Computed values

Q: What does rigid-ion Morse (force field) give for monoclinic Mn2Sn3O8 in C2/m, no. 12?
A: The softest optical mode frequency at q = 0 (negative if unstable) is 126.9 cm⁻¹.

Task: estimate the PET-OMat-S (machine-learned potential) result for HfIrAl2 in Cmcm.
Answer: softest optical mode frequency at q = 0 (negative if unstable) 90.50 cm⁻¹

Task: estimate the PBEsol result for orthorhombic Au3SbBi2 in Cmcm, no. 63.
Answer: softest optical mode frequency at q = 0 (negative if unstable) 44.72 cm⁻¹

Task: estimate the PET-OMAD-S (machine-learned potential) result for In8GaBi2 in Immm.
Answer: softest optical mode frequency at q = 0 (negative if unstable) 16.89 cm⁻¹